DFT results

formula  symmetry  system  functional  remark  result
V₄SnN₂O  P-6m2, No. 187  -  PBEsol  -  elastic stiffness coefficient c33 327.1 GPa; elastic stiffness coefficient c44 58.97 GPa; Poisson's ratio from the Hill-averaged bulk and shear moduli 0.402; longitudinal acoustic velocity (polycrystalline average) 6.109 km s⁻¹; S-wave velocity of the polycrystalline material 2.473 km s⁻¹; elastic Debye temperature θ_D 376.3 K
SrMgC2O6  R-3  +1% biaxial strain in the (0001) plane  r2SCAN+D3(BJ)  without LO-TO splitting  highest optical phonon frequency at Γ 1452 cm⁻¹
TiSe2  Pbcn  -2.4% biaxial strain in the (001) plane  PET-OMAD-S (machine-learned potential)  -  E(ε) − E(0) 9.905 meV/atom; average in-plane stress (tensile positive) -3.238 GPa
HfGaAs  P4/nmm, No. 129  -  r2SCAN+SOC  -  atomic volume 18.7 Å3/atom
SnMoS₂Se₂  P-6m2, No. 187  -  HISS  -  theoretical energy band gap 0.62 eV
SrPtWO₆  P312, No. 149  -  PET-OMAD-S (machine-learned potential)  -  elastic stiffness coefficient c44 38.19 GPa; Poisson's ratio from the Hill-averaged bulk and shear moduli 0.338; longitudinal acoustic velocity (polycrystalline average) 4.533 km s⁻¹; S-wave velocity of the polycrystalline material 2.244 km s⁻¹; elastic Debye temperature θ_D 311.1 K
Sc₄Zr  I4/m, No. 87  -  r²SCAN  -  e-ph resistivity at room temperature (I ∥ ab) 119.6 μΩ-cm; 300 K lattice-scattering resistivity along c 84.78 μΩ-cm; total EPC strength λ 0.552; electronic mean free path ℓ at room temperature 1.974 nm
CsZnInBr4Cl2  C2  -  PET-OMAD-S (machine-learned potential)  -  atomic volume 34.1 Å3/atom
Ca₂OS  R-3m, No. 166  -  LDA  -  direction-averaged hole mass m_h (harmonic mean) 0.592 m_e; G_Hill 56.36 GPa; polycrystalline Young's modulus (Hill) 139.3 GPa; elastic stiffness coefficient c11 153.1 GPa; elastic stiffness coefficient c12 58.09 GPa
Be₂SeTe  P-4m2, No. 115  -  r²SCAN  -  lattice constant a 3.837 Å; c 5.410 Å; mass per unit volume 4.682 g/cm3; mean distance to the closest neighbouring atom 2.317 Å
MgScY  I4mm, No. 107  -  HSE06  doubtful: the average over energy may be far from the value at the Fermi level itself, and can even change the other way  density of states N(E) averaged over approximately E_F ± 0.2 eV 0.695 states/eV per atom
Zn₂SnSeS₃  Cm, No. 8  -  LDA  -  atomic volume 21.8 Å3/atom
RuAsP  Pmn2₁, No. 31  +1% biaxial strain in the (001) plane  PBEsol on HSE06 bands + SOC  -  orientation-averaged electron mobility at room temperature 108.2 cm2/V·s; μ_n (∥ strain plane, avg., 300 K) 135.4 cm2/V·s; electron mobility μ_e normal to the strain plane at room temperature 53.84 cm2/V·s
cubic strontium chloride  -  -2.4% uniaxial strain along [110]  HSE06+D3  -  lowest Γ-point phonon frequency excluding acoustic modes (imaginary reported as negative) 130.9 cm⁻¹
Mg2Co3Ga  R-3m  -2% biaxial strain in the (0001) plane  r²SCAN  without LO-TO splitting  highest optical phonon frequency at Γ 358 cm⁻¹
Zn₃S₂Se  P6₃mc, No. 186  -  r2SCAN+D3(BJ)-ATM  -  heat of formation -0.95 eV per atom